Computed values

formula & theory & remark & result \\
\hline
lone Cr adatom on H/Si(111) with every first-layer Si atom bearing one H & GGA-PBEsol & the same calculation in r2SCAN+rVV10 missed its lab check on barriers & adatom migration barrier for hopping in the most favorable direction 0.299 eV \\
isolated Ti adatom on the bare GaN(10-10) surface & r2SCAN+rVV10 & this method missed its lab check on barriers; the adatom is metastable, as it's lower once it enters or rearranges the surface; assumes that the spin changes freely along the path & adatom migration barrier for hopping in the most favorable direction 0.893 eV; hopping barrier in the direction with the second-lowest diffusion barrier 2.725 eV \\
isolated Ru adatom on W(110) whose top layer contains Sb at a fraction of 1/4 & GGA-PBEsol & not checked against measurements; the adatom is metastable, as it's lower once it enters or rearranges the surface; the adatom is partly embedded, or the surface buckles under it; the added element's arrangement is assumed & adatom migration barrier for hopping in the most favorable direction 1.287 eV; hopping barrier in the direction with the second-lowest diffusion barrier 1.394 eV; exchange-mechanism migration barrier of the adatom at the surface 0.136 eV \\
a single Ru adatom on Cu(100) with Pb in a quarter of its top layer & r2SCAN+rVV10 & not checked against measurements; the adatom is metastable, as it's lower once it enters or rearranges the surface; it may sink or react before it hops; the added element's arrangement is assumed & adatom migration barrier for hopping in the most favorable direction 0.595 eV; exchange-mechanism migration barrier of the adatom at the surface 0.267 eV \\
lone tungsten adatom on a pseudomorphic Ag monolayer film on Ru(0001) & RPBE & not checked against measurements; the adatom is metastable, as it's lower once it enters or rearranges the surface; the added element's arrangement is assumed & adatom migration barrier for hopping in the most favorable direction 0.019 eV \\
a single Pd adatom on one layer of pseudomorphic Pd on Mo(110) & r2SCAN+rVV10 & not checked against measurements; the added element's arrangement is assumed & adatom migration barrier for hopping in the most favorable direction 0.345 eV \\
one adsorbed platinum atom on the (110) surface of Pt & r2SCAN+rVV10 & this method missed its lab check on barriers; the slab's magnetism may be an artefact & adatom migration barrier for hopping in the most favorable direction 1.062 eV; hopping barrier in the direction with the second-lowest diffusion barrier 1.693 eV; exchange-mechanism migration barrier of the adatom at the surface 0.791 eV \\
a single Cu adatom on Ta(110) with Mg in a quarter of its top layer & GGA-PBEsol & not checked against measurements; the added element's arrangement is assumed & adatom migration barrier for hopping in the most favorable direction 0.802 eV \\